First-principles data

GW (G0W0 from PBE) gives GaAlN2 [P3m1] (P3m1 order with 50% unlike pairs) a calculated energy gap of 4.0 eV.